DFT results

* orthorhombic calcium magnesium selenide Ca$_2$MgSe$_3$ (space group #71): DFT (PBEsol) bulk elastic modulus 55 GPa
* Sc4Ir3RhPt4Zn4 (space group P-43m): PET-OMat-S (machine-learned potential) bulk elastic modulus 161 GPa